* monoclinic Os4GeSi3 (P2_1): r²SCAN density 13.81 g/cm³, energy above competing phases 51 meV/atom, cohesive energy 6.54 eV/atom
* trigonal BiAl2O3F3 (P31m): r2SCAN+rVV10 density 5.53 g/cm³, energy above competing phases 8 meV/atom, cohesive energy 5.43 eV/atom